Simulation summary

Formula & Space group & Case & Method & Remark & Result \\
\hline
polar orthorhombic (Pca21) Hf$_{0.5}$Zr$_{0.5}$O$_{2}$ with Lu on 12.5% of the cation sites and compensating vacancies on 3.12% of the O sites & - & fully relaxed, single Hf$_{14}$Zr$_{14}$Lu$_{4}$O$_{62}$ SQS & HSE & not checked against measurements & one third of the trace of the optical dielectric tensor 4.41 \\
molybdenum monocarbide & P$\bar{6}$m2 & one H atom captured by the Mo monovacancy, H adjacent to 1 C & r²SCAN & - & shortest H-C interatomic distance 1.15 angstrom; separation between H and the nearest non-vacant C site of the ideal lattice 1.06 angstrom; shortest H–V_Mo distance 1.2 angstrom \\
clean (110) surface of tungsten & - & F atom (bonded to 3 W of the surface) of reacted MoF6 (split into F4Mo (on W) and 2 × F (on W)), coverage = 0.88/nm2 & r2SCAN on r2SCAN+rVV10 geometries & other products may be lower & ground-state q$_{Bader}$(F) -0.75 e; atoms-in-molecules (AIM) charge on F with the core vacancy present and its charge counted -0.09 e; increase in the adsorbate's Bader electron population with the core hole (an overestimate of the charge transfer) 0.39 \\
Bi-doped Σ9 (221)[1$\bar{1}$0] symmetric tilt grain boundary of fcc Cu & - & solute concentration at the boundary of 1 atom/0.77 nm² & RPBE & only its sign in r2SCAN was checked against measurements & ΔW$_{sep}$ per solute atom (Rice-Wang), as-cleaved solute site, negative for embrittlement -1.62 eV \\
CHF + CH$_{2}$ dissociation channel of the isolated C$_{2}$H$_{3}$F molecule & - & parent molecule: fluoroethylene & B2GP-PLYP-D3(BJ)//ωB97X-D3(BJ) & not checked against measurements & BDE at 0 K 6.96 eV \\
twin boundary along (213) in the β phase of tin & - & - & r²SCAN & not checked against measurements & Griffith work of fracture of the perfect crystal on the boundary planes 0.89 J/m2 \\
aqueous complexation reaction [Cu(NH$_{3}$)$_{3}$(H$_{2}$O)$_{2}$]2+ + NH$_{3}$ = [Cu(NH$_{3}$)$_{4}$(H$_{2}$O)]2+ + H$_{2}$O & - & - & PBE0-D3(BJ)/SMD//B3LYP-D4 with 12 explicit outer waters & the same calculation in ωB97M-V/SMD missed its lab check; the method's mean absolute error on like measurements is 2.2 log units & common logarithm of the equilibrium binding constant at 25 °C 2.0 \\
gas-phase electron-impact dissociative ionization InCl(PH$_{3}$) + e⁻ → Cl⁺ + In(PH$_{3}$) + 2e⁻ & - & - & B2GP-PLYP-D3(BJ)//ωB97X-D3(BJ) & not checked against measurements & thermodynamic threshold (T = 0 K) 17.37 eV \\
amorphous InGaZnO4 (cooled at 270 K/ps) & - & O atom (bonded to 2 In, 1 Ga and 1 Zn; 3.93 Å from the defect) at interstitial H (charge -1; as H on metal; nearest metals In at 1.9 Å, In at 1.9 Å, Zn at 2.9 Å, Ga at 3.1 Å and Zn at 3.7 Å) & r²SCAN & such values missed their lab check; a learned potential made the glass; usually not the lowest form at this charge; the sign means little, as η is near 1 & NQCC C_Q for ¹⁷O -2.90 MHz; asymmetry parameter η of the electric field gradient tensor 0.94 \\
an O vacancy near the interface of amorphous SiO2 on amorphous InGaZnO4 & - & 6.4 Å into the amorphous InGaZnO4 from interface 1, at a site bonded to 1 Ga + 1 In + 1 Zn & TASK & one site in one model; shallow levels aren't counted; a nearby site is lower; a lower state of another sort isn't counted; a lower structure may be missing & stable charge state at the VBM of amorphous InGaZnO$_{4}$ 2 e; defect charge state with the Fermi level at the conduction band edge of amorphous InGaZnO$_{4}$ 0.00 e \\
the reaction Al(CH2CHCH2)I2* → AlI2* + CH2CHCH2* on Al/Ir-terminated IrAl(110) & - & - & optB88-vdW//rev-vdW-DF2 & this method puts whole depositions too far uphill & reaction energy E$_{rxn}$, non-interacting separate adsorbates 0.03 eV \\
orthorhombic Hf$_{0.5}$Zr$_{0.5}$O$_{2}$(100)/amorphous SiO$_{2}$ stack & - & Si atom (bonded to 4 O at 1.58 to 1.61 Å; 5.9 Å into the amorphous SiO2 from the interface) in a stack & HSE & one small model of the interface; the alloy is an ordered stand-in & ground-state intrinsic atomic orbital (IAO) charge on the silicon atom 1.87 e \\
gas-phase reaction AsH2(NiPr2) → AsH3 + iPrN=CMe2 & - & - & ωB97M-V//PBE0-D3(BJ) & not checked against measurements; unsure, as CCSD(T) disagrees & enthalpy of activation, ΔH‡, at T = 298 K for one step 262.6 kJ mol⁻¹; one-step activation free energy at 298 K and 1 bar 262 kJ mol⁻¹; one-step activation free energy at 500 K and 1 bar 262 kJ mol⁻¹; one-step activation free energy at 700 K and 1 bar 262 kJ mol⁻¹ \\
Ag & Fm-3m & free-standing 0.78 nm diameter [110] nanowire, 8 atoms per repeat & r²SCAN & this method missed its lab check on elements' work functions & WF 4.30 eV \\
PtSi & Pnma & off-center N on Si's site & GGA-PBEsol & not checked against measurements; the crystal distorts easily, so it may depend on the cell; a host atom left its site as it relaxed; may depend on the cell's size & formation energy above that of the most favorable N site, at the Pt-rich extreme where the formation energy of a native defect falls to zero 1.78 eV; formation energy above that of the most favorable N site, at the Si-rich extreme where the formation energy of a native defect falls to zero 3.71 eV; relative formation energy of N (most stable site = 0) at chemical potentials midway between the two limits 2.74 eV \\
gaseous InMe2(NMe3)⁻ & - & singlet, anion of: dimethyl(trimethylamine)indium & ωB97X-D3(BJ) & - & center-to-ligand In-C separation 2.309 angstrom; In–N interatomic distance 2.811 angstrom; θ_C-In-C 96 °; ∠C–In–N 85 ° \\
chromium tetraboride & Immm & r²SCAN geometry, a < b < c setting & r2SCAN + Boltzmann transport with a constant mean free path & not checked against measurements; the lattice has imaginary phonons at 295 K in one or more functionals & Δρ$_{⊥}$/ρ$_{0}$ (orbital, averaged over three axes, Bλ = 100 T·nm) 1.7 %; Δρ$_{⊥}$/ρ$_{0}$ (orbital, averaged over three axes, Bλ = 1000 T·nm) 59 %; three-axis-averaged longitudinal orbital magnetoresistance at Bλ = 100 T·nm 0.89 %; three-axis-averaged longitudinal orbital magnetoresistance at Bλ = 1000 T·nm 18 % \\
isolated Sb atom on unsupported graphene with a 21.8° tilt GB made up of five- and seven-membered rings & - & - & r2SCAN+rVV10 & this method missed its lab check & binding strength at the deepest site, measured from the isolated atom (positive if bound) 0.18 eV; E$_{TS}$ − E$_{free}$ atom for penetration through the sheet 7.89 eV; energy change on moving one Sb atom from the bulk to its most stable site 2.61 eV; relative energy of the pass-through transition state (zero: Sb atom in its bulk) 10.68 eV; ΔE$_{min}$ (ref. adatom on pristine sheet) -0.01 eV; saddle-point energy for permeation through the sheet, relative to an adatom on the pristine sheet 8.05 eV \\
Al/Al(111), single adatom at a B-type step with alternating Al and In edge atoms & - & - & transition-state theory on RPBE with r2SCAN+rVV10's prefactor & the same calculation in r2SCAN+rVV10 missed its lab check on barriers; the adatom is metastable, as it's lower once it enters or rearranges the surface; the added element's arrangement is assumed & hop frequency per pathway for crossing the descending step at 25 °C 25000 s⁻¹; hop frequency per pathway for crossing the descending step at 100 °C 1e+06 s⁻¹; hop frequency per pathway for crossing the descending step at 250 °C 7.1e+07 s⁻¹; hop frequency per pathway for crossing the descending step at 400 °C 7.4e+08 s⁻¹ \\
TiO$_{2}$:Dy (α-PbO$_{2}$ structure, 2 Dy_Ti and 1 V_O in the 16-f.u. cell) & - & most stable arrangement identified, cell fully relaxed at 0 GPa & GGA-PBEsol & the same calculation in r2SCAN+rVV10 missed its lab check; the rutile cell is partly reconstructed; the rutile cell can't hold a distortion that may lower it; the α-PbO2-type cell is partly reconstructed; these methods wrongly put other TiO2 phases below rutile; the α-PbO2-type cell's phonons weren't tested & ΔE vs. rutile -46.1 meV per formula unit \\
Si(111), with one H on each top Si atom & - & etch step (*Si)GeCl3 + Cl(g) → *Si• + GeCl4(g) (Cl• breaking the last Ge-Si back bond, from the Ge side), 1.15 nm² cell & HSE06-D3(BJ)//r2SCAN+rVV10 with a CCSD(T) cluster correction & not checked against measurements; without the halogen atom's spin-orbit coupling & reactant adsorption energy before reaction (negative means binding) -0.08 eV; net reaction energy including product desorption, relative to the separated reactants -0.63 eV \\
clean (110) surface of molybdenum & - & surface Mo atom (bonded to 10 Mo, and to N of the adsorbate; 0.1 Å above the adsorbate-free surface's top heavy atom) beside the adsorbed product of the step NH3 → NH2* + H* (NH3 dissociates at a bond to H), coverage = 0.89/nm2 & r2SCAN on r2SCAN+rVV10 geometries & the product may have lower forms & ground-state q$_{Bader}$(Mo) 0.26 e; atoms-in-molecules (AIM) charge on Mo with the core vacancy present and its charge counted -0.18 e \\
the gas-phase dissociative electron attachment e⁻ + (CF3)2CO → CF3C(O)CF2⁻ + F & - & parent molecule: hexafluoroacetone & PBE0-D3(BJ)//ωB97X-D3(BJ) & not checked against measurements & thermodynamic threshold (T = 0 K) 2.25 eV \\
Mg$_{5}$In$_{2}$ intermetallic & Ibam & structure optimized with r2SCAN, axes chosen so that b > a > c & GGA-PBEsol & - & ballistic conductance per unit area across the (111) plane 0.500 ×10¹⁵ S/m² \\